DFT results

At the DFT-PBEsol level, cubic TaCoW₂ (F4̄3m, cubic) (remark: not the ground state) shows a DOS within ~0.2 eV of EF of 0.800 states/eV per atom, a mean Fermi speed of 2.822 10⁵ m/s, an electron spin polarization in an energy window around EF of 4.34 % and a maximum site-projected spin moment of 1.215 Bohr magnetons. At the DFT-PBEsol level, tetragonal Pb₂ZrSnO₆ (P4mm, tetragonal) ((110) in-plane biaxial strain of -0.5%) shows a hole effective mass (harmonic mean over directions) of 1.003 mₑ, an elastic strain energy of 0.693 meV/atom and a ⟨σ∥⟩ (tension positive) of -1.314 GPa. According to DFT (LDA), Hg2AsBr (R3m) has a formation energy from the elements of -0.2 eV atom⁻¹. At the DFT-PBE level, InAl2P2As (P3m1) shows a lowest zone-centre optic mode frequency (negative when imaginary) of 54.75 cm^-1.